Calculated properties

The recoil ejection of HfF from the surface of fluorinated monoclinic HfO2(001), with 7.6 bridging F per nm², then modified (O replaced by 2 F: 5.7 per nm²) (kick along the outward normal to the group HfF as a whole, which has 2 Hf-O and 5 Hf-F bonds to the surface and whose Hf lies 1.61 Å below the highest atom, 1.06 nm² cell at 0 K) was studied in r2SCAN meta-GGA, where its average net atomic charge (Bader) per O atom bonded to it before the recoil is applied equals -1.33 e.